First-principles data

compound, space group, case, method, remark, result
zinc-blende gallium monoarsenide, -, "Na replacing Ga, net spin 1 μB at charge -1 and 0 μB at charge -2", HSE06, from an extrapolated curve; such values missed their lab check, "E(q = -1, R_eq of q = -2) − E(q = -1, R_eq of q = -1) 0.25 eV; mean number of phonons emitted (Huang–Rhys factor) on relaxing in charge state -1 from the charge -2 geometry 24"
ZnInGaO4, R3m, "Sr on Zn's site, ordered model, neutral, 1e20 defects/cm³, averaged over directions", PBEsol (partly with r2SCAN force constants) + T-matrix and Boltzmann transport, "the same calculation in r2SCAN missed its lab check; the real, disordered material conducts heat much less well", κ_lat(200 K) 23.3 W/(m·K); κ_lat(400 K) 11.6 W/(m·K); κ_lat(600 K) 7.93 W/(m·K)
orthorhombic tritantalum pentanitride, "Cmcm, no. 63", "Ir replacing Ta, on the 8f site with 6 N neighbours at a mean 2.09 Å, with chemical potentials relative to the elements of -0.44 eV for Ir and -1.68 eV for Ta", r2SCAN with HSE06 band edges, not checked against measurements, E_form at the VBM (q = +5) 2.25 eV; E_form at the VBM (q = +4) 2.75 eV; E_form at the VBM (q = +3) 3.44 eV; E_form at the VBM (q = +2) 4.25 eV; E_form at the VBM (q = +1) 4.97 eV; E_form at the VBM (q = 0) 5.90 eV
amorphous In-Ga-Zn oxide (In:Ga:Zn = 10:1:1), -, "O atom (bonded to 3 In; to 3 In and 1 Zn without the defect; 2.15 Å from the defect) at an O vacancy with one H 3.6 Å away (charge -1; as H on metal; the missing O was bonded to 3 In and 1 Zn; the metals nearest to the vacant site are In at 1.7 Å, In at 2.0 Å, In at 2.3 Å, In at 3.5 Å and In at 3.9 Å)", r2SCAN, "not checked against measurements; a learned potential made the glass; it may ionize in a larger cell; metals trap two of the electrons, and in HSE06 such forms are almost never as stable as charge +1; without the cell's charged background, about 0.2 eV higher per unit of positive charge; with the core hole its sign may differ", "O 1s binding energy shift without final-state effects, relative to the O average in the defect-free film 0.02 eV; defect-induced initial-state shift in the O 1s binding energy of the same atom -0.15 eV"
vapor-phase conversion of MoO2(CH3)Cl and Al(CH3)3 into MoO2(CH3)2 and Al(CH3)2Cl by exchange of ligands, -, -, ωB97M-V//ωB97X-D3(BJ), -, ratio of the Eckart tunneling-corrected to the uncorrected rate constant for the highest TS at 100 °C 1; ratio of the Eckart tunneling-corrected to the uncorrected rate constant for the highest TS at 200 °C 1; ratio of the Eckart tunneling-corrected to the uncorrected rate constant for the highest TS at 300 °C 1; ratio of the Eckart tunneling-corrected to the uncorrected rate constant for the highest TS at 400 °C 1
α-cristobalite SiO2(101) with 4.9 single silanols per nm², -, "reaction O-Zr(C5H5)(OH)2* + H2O → O-Zr(OH)3* + CpH (co-reactant's ligand exchange; following O-H* + ZrCp(NMe2)3 → O-Zr(C5H5)(NMe2)2* + HNMe2 and then O-Zr(C5H5)(NMe2)2* + H2O → O-Zr(C5H5)(NMe2)(OH)* + HNMe2 and then O-Zr(C5H5)(NMe2)(OH)* + H2O → O-Zr(C5H5)(OH)2* + HNMe2; the grafted Zr is bonded to one O of the surface), 1.63 nm² cell", rev-vdW-DF2//r2SCAN+rVV10, r2SCAN+rVV10 missed its lab check on barriers; a higher saddle may lie on the way; a lower path may exist, "activation energy E_a measured from the adsorbed state 0.97 eV; ΔE‡ relative to separated reactants 0.29 eV; reverse activation energy relative to the adsorbed products 0.51 eV; overall kinetic barrier (largest E_later − E_earlier over all pairs of states, counting desorption) 0.97 eV"
bare Ir(111) surface, -, "reaction Cu(acac)2 → Cu(acac)* + acac* (dissociative adsorption), 1.02 nm² cell", RPBE//r2SCAN+rVV10, not checked against measurements; a bond of the adsorbed molecule has already changed, E_ads before reaction (negative = bound) 0.55 eV
gas-phase ion-pair formation e⁻ + Te(NH2)(NEt2) → Te(NEt2)⁺ + NH2⁻ + e⁻, -, -, ωB97M-V//ωB97X-D3(BJ), not checked against measurements; a ground state's spin is unsure; spin-contaminated, thermodynamic threshold (T = 0 K) 8.85 eV
zircon-type hafnium(IV) silicate, -, "H–vacancy complex (H_i–V_O), charge +1", r2SCAN, the H fills the vacancy, net atomic charge from Bader analysis for one Si atom 1.6 Å from the center of the defect 3.09 e; net atomic charge from Bader analysis for one Hf atom 2.3 Å from the center of the defect 2.69 e; net atomic charge from Bader analysis for one O atom 2.4 Å from the center of the defect -1.50 e; net atomic charge from Bader analysis for one O atom 2.5 Å from the center of the defect -1.49 e; net atomic charge from Bader analysis for one Hf atom 2.5 Å from the center of the defect 2.72 e; mean Bader charge per atom for 4 O atoms lying 2.7 Å from the defect center -1.48 e
cubic germanium, "Fd-3m, no. 227", "carbon interstitial at the Lomer edge dislocation, Burgers vector 1/2⟨110⟩, line along ⟨110⟩, glide plane (001), core structure: 5/7 ring, one defect per 16.1 Å of line", HSE06 on r2SCAN geometries, "the same calculation in r2SCAN missed its lab check in Si; may be much too strong, as the cell's other dislocations add to the shear; an electronic state is unsure; the crystal between the cell's cores is strongly sheared", "binding energy of the defect to the dislocation, positive for attraction, Fermi level 12% of the way from VBM to CBM, charge state 0 at the core vs +1 in the bulk 1.63 eV; segregation energy to the dislocation for charge state 0, sign chosen so that positive means attraction 1.86 eV"
SnO2 in non-crystalline form, -, "reaction Sn-O + NH3 → Sn-NH2 + H-O of one molecule with one Sn-O bond, at one 2.07 Å bond picked as typical, with the attacked Sn bonded to 5 O, and the leaving O to 3 Sn at angles of 113° and 128° to the bond", PBE0-D3(BJ) on r2SCAN+rVV10 geometries, not checked against measurements; a learned potential made the glass; other bonds change too; the search is unsure in glasses with a metal; includes a lasting rearrangement of the glass, encounter complex energy relative to the infinitely separated molecule and glass 1.40 eV
h-boron nitride, -, "O–O complex (O_N–O_N), at the measured lattice, charge -1, spin 1/2, about C1 symmetry, nucleus: O with 2 B at 1.40 to 1.41 Å, part of the defect, 1.41 Å from the atom with the most spin", HSE06, -, principal component of A(¹⁷O) with the smallest absolute value 1.06 MHz; ¹⁷O HFC principal value A_ii (second largest in magnitude) 2.36 MHz; ¹⁷O HFC principal value A_ii (greatest in magnitude) -41.9 MHz; core-polarization contribution to the ¹⁷O isotropic hyperfine coupling constant 10.9 MHz
a-GaZnO (Ga:Zn = 2:1), -, "O atom (neighbours Ga at 1.87 Å (which has 4 O), Ga at 1.89 Å (4 O), Zn at 1.99 Å (4 O)), defect-free, quenched sample 8", HSE06 ΔSCF on r2SCAN geometries, not checked against measurements; a learned potential made the glass, ΔE_B(O 1s) with respect to the pristine-film O average 0.20 eV
cubic strontium titanium trioxide, "Pm-3m, no. 221", "(110)-oriented surface, cubic perovskite structure, 16.6 Å slab, with a stepped cut in a cell of 5.52 × 7.81 Å, for the O atom 2.23 Å below the outermost atom", r2SCAN, "in r2SCAN the structure is unstable, or nearly so, even before it's strained; may depend on the slab's thickness", net Bader charge -1.34 e; shortest O-Ti interatomic distance 1.908 Å
wurtzite GaN, P63mc, "Os on Ga's site, charge +3, spin 1, about C3v symmetry, nucleus: Ga with 4 N at 1.91 to 2.09 Å, 3.24 Å from the atom with the most spin, mean of 3 alike", DD-PBE0 on HSE06 geometries, -, ⁶⁹Ga quadrupole coupling constant 46.4 MHz; Voronoi spin population of the atom 0.014 electrons
a-GaZnO (Ga:Zn = 1:1), -, "Ga atom (with a share of the trapped electrons; neighbours O at 1.83, 1.99 and 1.99 Å; nearest metal Zn at 2.52 Å; 3.05 Å from the defect) at interstitial H (charge -1; as a hydroxyl; nearest metals Zn at 2.3 Å, Zn at 2.5 Å, Zn at 2.6 Å, Zn at 2.6 Å and Ga at 2.8 Å)", LAK on r2SCAN geometries, such values missed their lab check; a learned potential made the glass; metals trap two of the electrons, ⁷¹Ga quadrupole coupling constant (C_Q) -27.2 MHz; electric-field-gradient (EFG) asymmetry η 0.38
monoclinic zirconium(IV) oxide, -, "vacancy–Mg complex (V_O–Mg_Zr), charge -1, spin 1/2, on the O site with 3 Zr at a mean 2.09 Å, about C1 symmetry, nucleus: Zr with 7 O at 2.06 to 2.27 Å, 3.4 Å from the atom with the most spin", DD-PBE0 on HSE06 geometries, "hardly checked against measurements for such a metal; the orbital term is left out, and may be large; the isotropic part lacks core polarization", Zr-91 spin-dipolar hyperfine constant A_dip (A∥ = A_iso + 2A_dip) 0.50 MHz
an O vacancy with added N near the interface of amorphous HfO2 on amorphous InGaZn4O7, -, 0.9 Å into the amorphous InGaZn4O7 from interface 2, HISS, one site in one model; a metastable level in HSE06; the glass itself may hold the carrier; the defect moves or rebonds away from this site; includes a wider rearrangement of the stack; the same calculation in HSE06 missed its lab check, defect level (+4/+3) above E_V of a-InGaZn4O7 3.13 eV
"Zn(OH)(H2O)2-OIn(OH)2(H2O) cluster (model of an In-, Ga-, Zn- or Sn-based oxide such as IGZO or ITO) undergoing Zn-O bond cleavage by oxalic acid in aqueous solution", -, "3 further explicit waters, etchant at 1 mol/L, a path on which the metal first binds the new group", r2SCAN-D4/SMD//B3LYP-D4, "this method missed its lab check; includes the metal's uptake of water; the metal may hold too few waters; forms with a further bridge, which can be much lower, were left out", "complexation free energy at 25 °C (reactant complex minus separated reactants) -89.9 kJ/mol; relative Gibbs energy of TS1 (Zn-O formation, 25 °C, separated reactants taken as zero) -87.1 kJ/mol; ΔG(INT1) at 25 °C relative to separated reactants (scissile bond intact, incoming non-water ligand coordinated to the metal) -103.0 kJ/mol; ΔG of TS2 vs. separated reactants (Zn–O formation, 25 °C) -94.7 kJ/mol; free energy of intermediate 2, with the bond unbroken and a new non-aqua ligand on the metal centre, relative to the isolated reactants at 25 °C -119.0 kJ/mol; ΔG‡ for Zn-O bond cleavage via TS3 measured from the separated reactants at 25 °C -88.6 kJ/mol"
amorphous HfO2 with 6.7 OH groups/nm², -, "Si atom (bonded to O and 3 C) of intact adsorbed SiMe3(OH), coverage 0.84 per nm²", r2SCAN on r2SCAN+rVV10 geometries, "one small patch, and a learned potential made the glass", "atoms-in-molecules (AIM) charge on Si in the ground state 2.90 e; Q_Bader of Si (final state, incl. core-hole charge) 2.17 e; ΔN_Bader of the adsorbate (core-hole state minus ground state, overestimates charge transfer) 0.11"
"strontium- and titanium-codoped wurtzite GaN, with 4.17% and 4.17% of cation sites occupied, respectively", -, "stress-free, one quasi-random Ga44Sr2Ti2N48 cell, lowest unconstrained path found for polarization reversal in 48 formula units", HSE06 on r2SCAN+rVV10 geometries, not checked against measurements, "transition-state energy for polarization switching, relative to the initial polar state 95.9 meV per formula unit"
Mo, Im-3m, "cleavage through a sheet of interstitial N in the (100) plane, 2.52 N per nm² or 1 per 4 primitive cells of the plane, neutral cell, cut between atomic planes 1.58 Å apart", r2SCAN, r2SCAN probably overstates the clean faces' magnetism, largest magnetic moment on any atom after rigid separation by 2.2 Å 0.75 μB; largest magnetic moment on any atom after complete rigid separation 0.70 μB
sapphire (aluminum(III) oxide), -, "F–Cl complex (F_O–Cl_O), charge -1, spin 1/2, about C1 symmetry, nucleus: F with 3 Al at 1.80 to 2.03 Å and 1 O at 2.06 Å, part of the defect, 1.8 Å from the atom with the most spin", DD-PBE0 on HSE06 geometries, this charge is never the stable one, isotropic part of the fluorine-19 hyperfine coupling 9.99 MHz; anisotropic ¹⁹F hyperfine constant b (A∥ = a + 2b) 56.9 MHz; Voronoi spin population of the atom 0.048 electrons
the gas-phase protolysis Ti(N(CH3)2)2Cl2 + HCOOH → Ti(N(CH3)2)2(HCOO)Cl + HCl, -, -, ωB97M-V//ωB97X-D3(BJ), -, ratio of the Eckart tunneling-corrected to the uncorrected rate constant for the highest TS at 100 °C 1; ratio of the Eckart tunneling-corrected to the uncorrected rate constant for the highest TS at 200 °C 1; ratio of the Eckart tunneling-corrected to the uncorrected rate constant for the highest TS at 300 °C 1; ratio of the Eckart tunneling-corrected to the uncorrected rate constant for the highest TS at 400 °C 1